Computed values

Ti₂NbNi (P4/mmm, no. 123) by DFT-r2SCAN -> formation energy -0.16 eV per atom